DFT (PBEsol) run on α-Ga2O3 (space group R-3c, rhombohedral), zinc at an interstitial site, charge +2 finished: on-site force constant of Zn (softest direction) = 10.5 eV/Å², on-site force constant of Zn (intermediate direction) = 10.5 eV/Å², on-site force constant of Zn (stiffest direction) = 21.4 eV/Å²